First-principles data

Q: What does r²SCAN give for the AlZrCo2 (100) surface in #225 (ZrAl-terminated, with 2 Co beneath)?
A: The work function is 3.45 eV.

Q: What does r²SCAN give for the (111) surface of half-Heusler MnIrSb in F-43m (ending in Sb over Ir)?
A: The work function is 4.60 eV.